Simulation summary

cubic Y2O3, substitutional Ca on the Y site neighboring substitutional Si on the Y site, charge -1, spin 1/2, on the Y site with 6 O at a mean 2.28 Å and the Y site with 6 O at a mean 2.28 Å, about C1 symmetry, nucleus: O with 1 Si at 1.66 Å and 3 Y at 2.52 to 2.68 Å, 2.66 Å from the atom with the most spin
functional: hybrid DFT (HSE06)
remark: this charge is never the stable one
¹⁷O principal hyperfine coupling constant (smallest in magnitude): -31.3 MHz
¹⁷O A-tensor eigenvalue of intermediate magnitude: -31.9 MHz
oxygen-17 hyperfine interaction tensor eigenvalue farthest from zero: -37.2 MHz
A_iso^core(¹⁷O): 0.67 MHz

Mg/Mo co-doped orthorhombic Pbcn HfO2 with 3.12% Mg and 3.12% Mo on the cation sites, no applied stress, one SQS realization with cell contents Hf30MgMoO64
functional: DFT-PBEsol
remark: not checked against measurements
energy relative to the polar orthorhombic Pca2_1 phase: 46.6 meV per formula unit

elementary step Ni(CH2CHCH2)2* → Ni(CH2CHCH2)* + CH2CHCH2* over the Ni/Si termination of NiSi(111) after deposition of 7.8 Ni atoms per nm², simulation cell of 1.16 nm² in the surface plane
functional: rev-vdW-DF2
remark: this method missed its lab check on clean surfaces' barriers; the barrier may be far too high, as the path may not begin at the reactant's lowest pose; it binds differently on the clean surface
transition-state energy relative to that on the clean surface, both referenced to the gas phase: -0.89 eV

tetragonal Al3Zr in I4/mmm, unsupported (001) film with a thickness of 1.08 nm, made, D0₂₃-type film of 7 atomic planes, Al termination on both sides, surface cut 2.14 Å above the first Al/Zr plane beneath, T = 300 K, I ∥ [010]
functional: DFT (r2SCAN)
remark: not checked against measurements
ballistic conductance normalised to width: 7.77 G₀/nm
ballistic conductance per unit cross-sectional area: 0.559 ×10¹⁵ S/m²
ratio of ballistic conductance per cross-sectional area to that of the bulk: 1.29
ratio of electrical conductivity to that of the bulk for a common constant relaxation time: 1.19